DFT results

Task: estimate the r²SCAN+rVV10 result for the band of the Hf-Cl stretch of Cl bonded to Hf (mixed with the skeletal bend at Hf bonded to seven O; 2 modes per cell) at the reacting site after the step O-HfCl3* + H2O → O-HfCl2(OH)* + HCl (earlier: HfCl4 binds at O-H and loses Cl as HCl) on hydroxylated m-HfO<sub>2</sub>(-111) with 2.3 terminal and 2.3 bridging OH groups per nm² (1.3 nm² cell) (remark: the product may have lower forms).
Answer: average interatomic distance in the bonds that stretch 2.353 Å and Cartesian harmonic force constant k coupling the two atoms along their bond 12.7 eV/Å²

Q: What does rev-vdW-DF2 give for the band of the Si-H stretch of SiH bonded to three Si (one mode per cell) at the reacting site after the step Si2H6(g) → Si2H5* + H* (at two bonded surface atoms (bare Si and bare Si)) on otherwise H-covered Si(110) (1.3 nm² cell) (remark: the product may have lower forms)?
A: The average interatomic distance in the bonds that stretch is 1.509 Å.

Q: What does PBEsol give for the band of the O-H stretch of OH bonded to three Y (6 modes per cell) on hydroxylated cubic bixbyite Y<sub>2</sub>O<sub>3</sub>(111) at a bridging OH coverage of 3.1 per nm² (1.9 nm² cell)?
A: The average interatomic distance in the bonds that stretch is 0.971 Å.

Task: estimate the rev-vdW-DF2 result for the band of the Si-O stretch of O bonded to Hf and Si (mixed with the motion of the slab's own bonds; one mode per cell) at the reacting site after the step O-H* + Hf(MeCp)2Me(OMe) → O-Hf(MeCp)2(OMe)* + CH4 on (101)-oriented alpha-cristobalite SiO<sub>2</sub> with 4.9 Q3 Si-OH surface sites per nm² (1.6 nm² cell) (remark: the product may have lower forms).
Answer: average interatomic distance in the bonds that stretch 1.610 Å